Calculated properties

crystal & space group & case & theory & conduction band minimum below the vacuum level [eV] \\
\hline
InZnMoF₆ (11-20) & P312, trigonal & 5.5 Å thick film & LDA & 3.52 \\
cation-ordered orthorhombic TiZnN₂ (010) & - & 16.2 Å thick film & HSE06 & 2.13 \\